Task: estimate the hybrid DFT (HSE06) result for O4ScW (Cmmm, #65).
Answer: E_form -2.67 eV atom⁻¹

Q: What does hybrid DFT (HSE06) give for Cs2KOCl (P4/mmm)?
A: The crystallographic density Dx is 3.384 g cm⁻³, the average nearest-neighbour interatomic distance is 2.973 Å, the lattice parameter a is 5.829 Å, the c-axis lattice parameter is 5.147 Å and the mean distance d_avg of the 12 nearest atoms from the Cl site is 3.966 Å.